DFT results

## Ag4AuRu3(SO4)8 [P-1]
HSE06 results
theoretical E_gap: 0.9 eV

## Ti2Fe2Ru2AlSiH(112) slab [Pmmm]
r2SCAN results
surface energy: 1.7 J/m2

## Sc2TaC2 (scandium tantalum carbide) [P-3m1], (10-14)-oriented surface
r2SCAN results
surface energy: 2.4 J/m2

## CdSiAs2 (cadmium silicon arsenide) [Pna2_1]
r2SCAN results
atomic volume: 24 Å³ per atom